Task: estimate the LAK + Boltzmann transport with a constant mean free path result for AgPd2Ca2 (Immm, #71) (r2SCAN structure, axes a < b < c) (remark: the same calculation in r2SCAN missed its lab check).
Answer: ordinary Hall coefficient R_0 at 295 K in a weak field parallel to a (negative for electron-like carriers) -2.97 ×10⁻¹⁰ m³/C, ordinary low-field Hall coefficient R_H for B ∥ b at 295 K (negative for electrons) -4.57 ×10⁻¹⁰ m³/C, normal Hall coefficient at 295 K in a weak magnetic field parallel to c (negative for n-type conduction) -1.95 ×10⁻¹⁰ m³/C and ordinary Hall coefficient R_0 in the weak-field limit at 295 K, averaged over directions (negative for electron-like carriers) -3.16 ×10⁻¹⁰ m³/C

Q: What does HSE06 give for the Be_{i} defect in baddeleyite-type HfO2 (in the lowest form on its migration path) (remark: a rival form or path lies close; not checked against measurements)?
A: The lowest eigenvalue of the elastic dipole tensor in charge state +2, with the Fermi level at the VBM (positive for lattice expansion) is -3.0 eV, the intermediate principal value of the force dipole tensor (elastic dipole, positive for dilation of the crystal) in the +2 charge state, E_F at the valence band top is 5.0 eV and the largest eigenvalue of the defect force-dipole tensor at charge +2, with the Fermi level at the valence band edge (positive when the defect expands the lattice) is 13.5 eV.

Task: estimate the PBE0-D3(BJ)/SMD//B3LYP-D4 with 12 explicit outer waters result for the aqueous equilibrium [HfF2(H2O)6]²⁺ + F⁻ ⇌ [HfF3(H2O)5]⁺ + H2O (remark: the same calculation in ωB97M-V/SMD missed its lab check; the method's mean absolute error on like measurements is 2.2 log units).
Answer: log₁₀ K_bind (25 °C) 8.4

Task: estimate the r2SCAN+rVV10 result for antipolar Pbca ZrO2 with a cation-site Si fraction of 3.12% and an uncompensated O-site vacancy fraction of 3.12% (stress-free, one quasi-random Zr31SiO62 cell) (remark: not checked against measurements).
Answer: total energy relative to the ferroelectric orthorhombic phase (Pca21) -15.1 meV per formula unit

Q: What does ωB97M-V//ωB97X-D3(BJ) give for gaseous MoBr4⁻ (quartet, anion of: molybdenum tetrabromide) (remark: the doublet is spin-contaminated, so the true gap may differ much)?
A: The doublet-state electronic energy with respect to the quartet state is 0.42 eV.

Task: estimate the PBEsol ΔSCF on r2SCAN geometries result for Sn on Si's site next to Zn on Si's site in diamond cubic Si (Fd-3m) (charge 0, atom: Si with 1 Zn at 2.31 Å and 3 Si at 2.34 to 2.36 Å, 2.3 Å from the defect) (remark: such values missed their lab check; one k-point can split like atoms by about 0.3 eV; the frozen core may make Si's shifts 10 to 20% too large).
Answer: ΔBE(Si 2p) vs. defect-free bulk -0.61 eV

Task: estimate the RPBE result for a Si dangling bond (backed by two O and one Si) near the interface of SiO2 on Si0.75Ge0.25(110) strained to Si (1.4 Å into the amorphous SiO2 from interface 1, total charge 0, reaction: Si-H + H′2 → Si-H′ + HH′) (remark: one path at one site in one model; the same calculation in HSE06 missed its lab check).
Answer: forward activation energy 1.81 eV, activation energy of the reverse reaction 2.40 eV and reaction energy (negative = exothermic) -0.59 eV

Task: estimate the rev-vdW-DF2 result for c-[C(C(C)(CH3))CCC(CH)CHCH]* + O* → c-[C(C(C)(CH3))CCC(C)CHCH]* + OH* on Ru(0001).
Answer: C-H bond length in the transition state (breaking bond) 1.50 Å, TS H···O distance (bond formation) 1.25 Å, imaginary frequency of the transition state (magnitude, rigid slab) 1562 cm⁻¹, net Bader charge of the adsorbate at the transition state -1.89 e and zero-point vibrational energy correction to the forward reaction barrier -0.15 eV

Q: What does r2SCAN give for the C54 TiSi2(001) / 4 atomic planes of bcc Mo(110) / C54 TiSi2(001) junction (listed from the bottom up, matched at 4:11:4 surface cells, strained by up to 2.6%, each crystal's close-packed rows turned from the last one's by 13° then 13°, with a the shortest axis and c the longest) (remark: an idealized interface)?
A: The interlayer spacing (between the lower TiSi2 and the Mo) is 2.23 Å, the d_min(Si–Mo) between the lower TiSi2 and the Mo layer is 2.44 Å and the d_min(Ti–Mo) between the lower TiSi2 and the Mo layer is 2.54 Å.

Q: What does transition-state theory on HSE06-D3(BJ)//r2SCAN+rVV10 give for tris(dimethylamino)(methyl)silane adsorbed on a-Si3N4 surface bearing 4.3 NH2 groups and 4.3 NH groups per nm² (1.16 nm² cell) (remark: not checked against measurements; one patch of a glass that a learned potential made; the slab has a lower form)?
A: The activation energy for molecular desorption from the Arrhenius equation at 250 °C is 0.77 eV, the log10 of the rate coefficient for molecular desorption in s⁻¹ at 150 °C is 9.2, the log10 of the rate coefficient for molecular desorption in s⁻¹ at 250 °C is 11.0, the log10 of the rate coefficient for molecular desorption in s⁻¹ at 350 °C is 12.2 and the log10 of the rate coefficient for molecular desorption in s⁻¹ at 450 °C is 13.0.

Task: estimate the HSE06 result for the C_{O} defect in A-type La2O3 (charge -1, spin 1/2, on the O site with 6 La at a mean 2.73 Å, about D3d symmetry, nucleus: O with 4 La at 2.35 to 2.39 Å, 3.2 Å from the atom with the most spin, mean of 6 alike).
Answer: ¹⁷O A-tensor eigenvalue of smallest magnitude 0.09 MHz, principal component of A(¹⁷O) with the second-largest magnitude 0.30 MHz, principal component of A(¹⁷O) with the largest absolute value -2.70 MHz and A_iso^core(¹⁷O) 0.43 MHz

Task: estimate the r2SCAN-D4//ωB97X-D3(BJ) result for the gas-phase reaction MoOF4 + Si(OH)2(OSiH3)2 → Mo(OSi(OH)(OSiH3)2)(OH)F4 (second reactant: a molecular model of a geminal silanol; surface modeled: silica) (remark: not checked against measurements).
Answer: singlet TS enthalpy relative to isolated reactants (T = 298 K) 58.0 kJ mol⁻¹

Task: estimate the r2SCAN+rVV10 result for bis(ethylcyclopentadienyl)ruthenium adsorbed on a full inhibitor layer of 1-hexyne (bound by BuCCH → C6H9* + ½ H2; 5.6 per nm²) on bare TiN(100) (1.78 nm² cell) (remark: not checked against measurements).
Answer: E_ads of the molecule (negative = bound) -0.54 eV

Task: estimate the PBEsol + Boltzmann transport result for GaPdLi2 (F-43m, #216) (remark: the same calculation in r2SCAN missed its lab check).
Answer: λ_mfp at 295 K, from ρλ/ρ_e-ph 9.88 nm and λ_e (current-weighted, T = 295 K) 10.4 nm

Task: estimate the r2SCAN+rVV10 result for the reaction H2(g) → H* + H* (dissociative adsorption; H goes to the Al rest atom and H to the Al adatom) at an adatom and the nearest rest atom (bare Al and bare Al) on clean AlN(0001) slab with Al adatoms in 2×2 periodicity (1.00 nm² cell).
Answer: H-Al distance at the transition state (a bond that the reaction forms, shorter of two) 1.71 Å, H-Al distance at the transition state (a bond that the reaction forms, longer of two) 2.10 Å, H-H distance at the transition state (a bond that the reaction breaks) 1.01 Å and lower bound on the imaginary frequency of the transition state 470 cm⁻¹

Q: What does r2SCAN+rVV10//rev-vdW-DF2 give for Al–I bond scission in Al(Me-amd)I2* yielding Al(Me-amd)I* + I* on the Al/Ni termination of NiAl(110) (Me-amd: N,N'-dimethylacetamidinate) (remark: this method puts whole depositions too far uphill)?
A: The ΔE_rxn (species adsorbed separately) is -0.48 eV.

Task: estimate the PBE0-D3(BJ)//ωB97X-D3(BJ) result for gaseous Ta(NEt2) (name: (diethylamido)tantalum) (remark: not checked against measurements; a ground state's spin is unsure).
Answer: AIE (cation rearranges) 6.11 eV

Q: What does r2SCAN-D4//ωB97X-D3(BJ) give for the gas-phase abstraction Ru(cymene)(chd) + H → Ru(cyclo[C(CH(CH2)(CH3))CHCHC(CH3)CHCH])(chd) + H2 (chd: 1,3-cyclohexadiene, cymene: p-cymene) (remark: the same calculation in ωB97M-V missed its lab check on activation energies)?
A: The ΔH‡(298 K) relative to separated reactants on the doublet surface is 9.7 kJ mol⁻¹.

Task: estimate the ωB97X-D3(BJ) result for the gas-phase ligand-exchange reaction Ir(CH2CHCH2)(CO)3 + SiH2Cl2 → IrCl(CO)3 + SiH2ClCH2CHCH2.
Answer: bond length r(Ir–C) (reactant 1, reacting bond) 2.13 Å, Mayer bond order of the reacting Ir-C bond in the first reactant 1.79, Hirshfeld charge of Ir in the first reactant 0.07 e, R_Si–Cl (reacting bond in reactant 2) 2.04 Å, Mayer bond order (MBO) of the reactive Si–Cl bond in the second reactant 1.18 and Hirshfeld charge on Si in the second reactant 0.35 e

Q: What does r2SCAN molecular dynamics give for one impact of a neutral 25 eV H atom on amorphous SiO2 (1.4 free OH nm⁻²) (incident along the normal, aimed at a point 0.1 Å from the highest Si atom, on a line that passes 1.28 Å from O at the top and 1.96 Å from H 0.1 Å above the top, slab at 0 K, depths below the host's highest atom, negative above it) (remark: the pseudopotentials make the closest collision's repulsion too low; one trajectory, not a mean; a learned potential made the glass)?
A: The projectile nearest-neighbour distance after 5.7 fs is 1.12 Å, the projectile nearest-neighbour distance after 6.8 fs is 1.69 Å, the projectile nearest-neighbour distance after 7.7 fs is 2.08 Å, the projectile nearest-neighbour distance after 8.7 fs is 2.57 Å and the projectile nearest-neighbour distance after 9.7 fs is 3.11 Å.

Q: What does rev-vdW-DF2 give for monolayer H-MoTe2 on a polar monolayer of CuInP2S6 (√3×√3 on 1×1 cells, rotated by 30°, the polar layer strained to fit, the polar layer's dipole away from H-MoTe2, which lies on its side without the Cu) (remark: not checked against measurements)?
A: The energy of the valence band top measured from the vacuum level above is -5.097 eV and the conduction-band minimum (CBM) measured from the upper-surface vacuum level is -4.691 eV.

Q: What does rev-vdW-DF2 give for Ni(tmeda)Cl2 adsorbed on Ni-terminated δ-Ni2Si(100) (axes b < a < c) (tmeda: tetramethylethylenediamine) (remark: this method missed its lab check)?
A: The ΔE_ads (negative for stable adsorption) is -2.59 eV and the formation energy w.r.t. Ni(s) + CH4(g) + NH3(g) + HCl(g) + H2(g) is 2.51 eV.

Task: estimate the ωB97X-D3(BJ) result for gaseous Mo(NtBu)(NH2)⁻ (triplet, anion of: amido(tert-butylimido)molybdenum).
Answer: min. Mo-N distance (centre to ligand) 1.747 Å, longest center-to-ligand Mo–N distance 2.025 Å and N–Mo–N angle 152 °

Q: What does r2SCAN+rVV10 give for wurtzite Al0.75Sc0.25N in which Hf replaces 8.33% of the cations and C replaces 8.33% of the anions (stress-free, one quasi-random Al32Sc12Hf4C4N44 cell) (remark: not checked against measurements)?
A: The a-axis length is 3.291 Å and the unit-cell edge c is 4.954 Å.

Task: estimate the rev-vdW-DF2 result for tungsten adatom on a free-standing trigonal-prismatic (2H) MoSe2 monolayer (remark: the same atoms are lower as another defect; such values missed their lab check).
Answer: acceptor ionization energy (0/-) 1.29 eV, (0/-) CTL below the CBM 0.21 eV and (0/-1) transition level referenced to vacuum -4.25 eV

Q: What does LAK on r2SCAN geometries give for an In atom (bonded to 6 O; 3.83 Å from the defect) at interstitial H (charge -1; as H on metal; nearest metals Zn at 1.7 Å, Zn at 1.8 Å, Zn at 2.7 Å, Zn at 3.1 Å and Zn at 3.2 Å) in a-In–Ga–Zn–O with cation ratio In:Ga:Zn = 5:1:6 (remark: such values missed their lab check, which had only other elements; a learned potential made the glass; usually not the lowest form at this charge)?
A: The ¹¹⁵In nuclear quadrupole coupling constant (C_Q) is 195 MHz.

Task: estimate the r2SCAN on HSE06 geometries result for O on C's site next to a vacancy of Si in 3C-SiC (F-43m) (3C polytype, charge +1, spin 3/2, about C3v symmetry, nucleus: Si with 4 C at 1.88 to 1.89 Å, 4.6 Å from the atom with the most spin, mean of 3 alike) (remark: a state with opposed spins is lower; not HSE06's ground state; the isotropic part lacks core polarization).
Answer: ²⁹Si isotropic hyperfine coupling constant -2.26 MHz and b(²⁹Si) (A∥ = a + 2b) -0.50 MHz

Q: What does ωB97X-D3(BJ) give for gaseous SbH2(NCO) (name: dihydrido(isocyanato)antimony)?
A: The Hirshfeld charge on Sb is 0.39 e, the net charge on each H atom from Hirshfeld population analysis is -0.05 e and the Hirshfeld charge on the isocyanato ligand is -0.29 e.

Task: estimate the r2SCAN+rVV10 result for SiH4 adsorption on Ge(100)-2×1 with a single Cl on each atom of every dimer (coverage 0.78 per nm², intact).
Answer: q_ads (Bader, net) 0.01 e and vacuum level shift ΔE_vac due to adsorption 0.00 eV

Task: estimate the ωB97M-V//r2SCAN+rVV10 result for the reaction HfCpCl3 → Hf(C5H5)Cl2* + Cl* (HfCpCl3 = trichloro(cyclopentadienyl)hafnium) on hydroxylated monoclinic ZrO2(-111), with 4.5 bridging OH per nm² (1.33 nm² cell) (remark: r2SCAN+rVV10 missed its lab check on barriers; includes a rearrangement of the surface).
Answer: activation barrier from the adsorbed state 0.81 eV

Q: What does rev-vdW-DF2 give for interstitial B in the subsurface of Si-terminated C54-TiSi2(111) (axes a < b < c, 1.5 B atoms/nm², most stable site 2.15 to 4.3 Å deep) (remark: the clean surface is partly reconstructed)?
A: The B local vibrational mode (LVM) frequency, lowest of three, host frozen is 452 cm⁻¹, the B vib. freq. (fixed host, 2nd highest of 3 modes) is 616 cm⁻¹ and the largest of the three boron vibration frequencies in the rigid-lattice approximation is 628 cm⁻¹.

Task: estimate the B2GP-PLYP-D3(BJ)//ωB97X-D3(BJ) result for the gas-phase dissociative ionization e⁻ + Hf(SiMe3)(OMe)3 → Hf(SiMe3)(OMe)2 + OCH3⁺ (rearranged) + 2 e⁻ (remark: not checked against measurements).
Answer: thermochemical threshold at 0 K 12.77 eV